First-principles data

[DFT (PBEsol)] alpha-cristobalite SiO2 (101) surface carrying 4.9 × 10¹⁴ single silanols/cm², band of the O-H stretch of OH bonded to Si (the lower in wavenumber of 2 such; 2 modes per cell) at the reacting site after the step O-HfCl3* + Me2NNH2 → O-HfCl2(NHNMe2)* + HCl (earlier: HfCl4 binds at O-H and loses Cl as HCl), lateral cell size 1.6 nm² (remark: not checked against measurements; the product may have lower forms): IR intensity per cell from the dynamic dipole normal to the surface = 17 km/mol